First-principles data

MACE-MPA-0 (machine-learned potential) run on Hf2Zr3O10 (I4/mmm), -1% biaxial strain in the (001) plane finished: volume = 11.0 Å^3/atom
GGA-PBE run on Mo3C2P (R32), +1% biaxial strain in the (0001) plane finished: mean density of states in a window of roughly ±0.2 eV centred on E_F = 0.287 states/eV per atom, ΔE vs. the undeformed cell = 3.257 meV/atom, average in-plane stress (tensile positive) = 4.931 GPa
GGA-PBE run on Pb2WTeO8 (I-4) finished: m_h* (harmonic average over directions) = 1.507 m0
r²SCAN run on Mo6SbS8 (R-3), +1.5% biaxial strain in the (0001) plane finished: lattice parameter a = 9.389 Å, unit-cell edge length c = 11.14 Å, crystallographic density D_x = 5.585 g/cm^3, mean NN distance = 2.430 Å, minimum first-shell coordination distance d_min of S = 2.397 Å, distance from S to its farthest first-shell neighbor = 2.634 Å
r²SCAN run on B1 indium mononitride finished: crystallographic density D_x = 8.482 g/cm^3, mean NN distance = 2.328 Å, lattice parameter a = 4.655 Å, shortest In nearest-neighbor distance = 2.328 Å [measured: InN (P63mc): density = 6.81 g/cm³ (298 K)]
r²SCAN run on Hf2Nb2CN3 (I4/mmm), at 10 GPa finished: mean density of states in a window of roughly ±0.2 eV centred on E_F = 0.344 states/eV per atom
GGA-PBEsol run on 3C-carborundum (F-43m), +1.5% biaxial strain in the (001) plane finished: average electron effective mass = 0.29 m0 [measured: unstrained SiC (zincblende, F-43m): electron mass = 0.31 m_e]
GGA-PBEsol run on VTaSiN (R3m), at 1.5 GPa finished: volume = 12.2 Å^3/atom
HSE run on Zr2TiSe6, isolated sheet (remark: doubtful: the step to a band edge, which was taken from another method's bands, may not hold here) finished: VBM depth below vacuum = 5.58 eV
MACE-MPA-0+D3(BJ) (machine-learned potential) run on BaSrZr2O6 (P4/mmm) finished: volume = 14.9 Å^3/atom
GGA-PBEsol run on Co3Cu2 (P-3m1), +3.6% uniaxial strain along [0001], other dimensions held finished: mean density of states in a window of roughly ±0.2 eV centred on E_F = 0.714 states/eV per atom, spin polarization P close to the Fermi level = -52.95 %, maximum local spin moment = 1.593 μB, uniaxial stress (tension positive) = 11.34 GPa
r²SCAN run on Ta3Ni3Ge2Si (P-6) finished: N(E_F) = 0.733 states/eV per atom
AM05 run on Fe2CoNi (P2/m) finished: mean density of states in a window of roughly ±0.2 eV centred on E_F = 1.013 states/eV per atom, spin polarization P close to the Fermi level = -67.99 %, maximum local spin moment = 2.609 μB
rev-vdW-DF2 run on 1T-iron dichloride (P-3m1) finished: E_form = -0.84 eV per atom [measured: FeCl2 (lawrencite, R-3m): formation enthalpy = -341.8 kJ/mol, or -1.181 eV/atom (298 K)]
GGA-PBE run on PbCaZrSnO6 (F-43m) finished: volume = 14.0 Å^3/atom
MACE-MPA-0+D3(BJ) (machine-learned potential) run on HfZrS4 (P-3m1), -1.5% uniaxial strain along [1-100] finished: volume = 21.7 Å^3/atom
r²SCAN run on Si2GeSn (P3m1) finished: lattice parameter a = 4.034 Å, unit-cell edge length c = 13.56 Å, crystallographic density D_x = 4.301 g/cm^3, mean NN distance = 2.464 Å, minimum first-shell coordination distance d_min of Sn = 2.572 Å, distance from Sn to its farthest first-shell neighbor = 2.702 Å
r²SCAN run on CsNaSe (F-43m) (remark: without LO-TO splitting) finished: highest optical phonon frequency at Γ = 111 cm^-1
RPBE run on HgCdSTe (R3m), at 1 GPa finished: volume = 31.8 Å^3/atom
DFT-LDA run on Ag2Cu2Al (Immm), +2.4% biaxial strain in the (100) plane, other dimensions held finished: mean density of states in a window of roughly ±0.2 eV centred on E_F = 0.279 states/eV per atom
GGA-PBE run on zirconium pentatelluride, isolated sheet, +0.75% biaxial strain in its plane finished: ΔE vs. the undeformed cell = 0.892 meV/atom, mean normal membrane stress (tension positive) = 0.480 N/m
GLLB-SC run on zincblende germanium carbide, -2.25% biaxial strain in the (110) plane finished: average electron effective mass = 0.32 m0
rev-vdW-DF2 run on Zr4S5SeTe2 (P3m1), at 2 GPa finished: volume = 23.3 Å^3/atom
GGA-PBE run on HfTa3O8 (Immm) finished: volume = 12.2 Å^3/atom